| compound | case | theory | remark | result |
|---|---|---|---|---|
| hydroxylated α-cristobalite SiO2(101) surface with a single-silanol density of 4.9 OH/nm² | etch step (*O)2SiF2 + HF(g) → (*O)SiF3 + *OH (HF breaking the Si-O back bond; once the site has reacted with 1 HF), A = 1.63 nm² per surface cell | RPBE//r²SCAN+rVV10 | r2SCAN+rVV10 missed its lab check on barriers; a higher saddle may lie on the way | intrinsic activation energy (relative to the adsorbed reactant) 1.59 eV; saddle-point energy relative to the separated reactants 1.24 eV; Eb,rev 1.20 eV |
| Si(110) surface with each topmost Si atom bonded to one H atom | etch step (*Si)(*SiH)2SiF + HCl(g) → (*Si)(*SiH)SiClF + *SiH2 (HCl breaking the Si-Si chain bond), 1.25 nm² slab model | HSE06-D3(BJ)//r²SCAN+rVV10 with a ωB97M-V cluster correction | r2SCAN+rVV10 missed its lab check on barriers | energy barrier from the adsorbed reactants to the transition state 1.95 eV; saddle-point energy relative to the separated-reactant asymptote 1.73 eV; Ea (reverse) 1.74 eV |